Calculated properties

wurtzite BeO alloyed with Zn at 8.33% of the cation sites, fully relaxed, single Be44Zn4O48 SQS; PBEsol (remark: not checked against measurements); c-axis longitudinal acoustic velocity with piezoelectric stiffening 11.25 km/s